First-principles data

The initial uptake of bis(acetylacetonato)dicarbonylruthenium with no inhibitor on amorphous MoO3 with 4.1 OH per nm² (a model of molybdenum's native oxide) versus amorphous SiO2 with 4.1 OH per nm² (precursor at 10 Pa) was studied in transition-state theory on rev-vdW-DF2//r²SCAN+rVV10 (no better than guessing on published processes) (remark: this method missed its lab check on sticking probabilities; first steps on ideal surfaces, not a film's selectivity; one patch of a glass that a learned potential made; the slab has a lower form; this approach missed its lab check on selectivity; uptake on SiO2 is rough; uptake on oxidised Mo is rough), where its log10 of the uptake rate on oxidised Mo over that on SiO2 at 250 °C equals 4.4 and its log10 of the uptake rate on oxidised Mo over that on SiO2 at 350 °C equals 2.7.